Computed values

## tetragonal PaAs2(001) on hexagonal Nb4AlC3(0001)
r²SCAN+rVV10 results
work per unit area to separate the interface into two free surfaces: 3.32 J m-2
shortest nearest-neighbour distance across the interface: 2.63 Å
ΔΦ (PaAs2 relative to Nb4AlC3): 0.02 eV

## 4H-SiC with an a-Al2Sr2O5 overlayer
dielectric-dependent PBE0 results
remark: a learned potential made the glass
calculated forbidden gap width of the dielectric: 6.143 eV

## PdAs2 contact on ZnO(10-10)
DFT (r2SCAN) results
interfacial energy γ: 1.36 J m-2

## R-3m B6P(10-11) on Fm-3m MgO(100)
r²SCAN+rVV10 results
work per unit area to separate the interface into two free surfaces: 0.49 J m-2
shortest nearest-neighbour distance across the interface: 2.66 Å
interface dipole Δ: 0.27 eV

## InxAl1−xAs (x = 0.625)–In0.5Ga0.5As0.625Sb0.375 heterointerface grown on InP(001)
HSE06 + spin-orbit coupling results
conduction band offset (In0.5Ga0.5As0.625Sb0.375 relative to In0.625Al0.375As): -0.165 eV
valence band offset (In0.625Al0.375As relative to In0.5Ga0.5As0.625Sb0.375): -0.605 eV
calculated bandgap of In0.625Al0.375As: 1.149 eV
calculated bandgap of In0.5Ga0.5As0.625Sb0.375: 0.378 eV

## film of TiN(001) on NiSi(111)
r²SCAN+rVV10 results
reversible work per unit area to separate the interface into two free surfaces: 1.94 J m-2
work of adhesion (capped at twice the metal surface energy): 1.94 J m-2
Young contact angle θ_Y: 85 degrees
interfacial distance: 1.74 Å

## Si0.5Ge0.5/Si(110) heterojunction with In on an interfacial Ge or Si site, 1.19×10¹⁴ atoms/cm²
DFT (r2SCAN) results
remark: the alloy is an ordered stand-in
energy of segregation from the silicon interior to the interface: -0.21 eV
impurity segregation energy (interface minus bulk Si0.5Ge0.5): 0.03 eV
partition energy in Si0.5Ge0.5 relative to Si: -0.24 eV

## hexagonal Ti(0001) on rhombohedral GeTe(11-20)
r²SCAN+rVV10 results
shortest nearest-neighbour distance across the interface: 2.43 Å
interface dipole Δ: 0.54 eV

## cubic PtSn2(110) on fcc Pt(110)
r²SCAN+rVV10 results
work per unit area to separate the interface into two free surfaces: 3.11 J m-2
shortest nearest-neighbour distance across the interface: 2.57 Å
ΔΦ (PtSn2 relative to Pt): -0.95 eV

## hexagonal Si3N4(11-20)/hexagonal InGaO3(0001) stack
r²SCAN+rVV10 with HSE06 band edges results
valence band offset (Si3N4 relative to InGaO3): -0.76 eV
conduction band offset (Si3N4 relative to InGaO3): 1.74 eV

## hexagonal Ti2InN(0001) contact to pyroxene-type BiGaO3(001)
r²SCAN+rVV10 with HSE06 band edges results
remark: this method failed a lab check: a barrier's change between two metals on one substrate
electron barrier height: 0.76 eV
hole barrier height: 2.19 eV

## iridium containing dissolved zirconium at 750 kelvin
DFT (r2SCAN) results
free energy change per solute atom on segregation from the bulk to grain boundaries: -0.731 eV
ΔE_seg (deepest site): -1.058 eV
change in crystal volume due to one solute atom: 5.318 Å³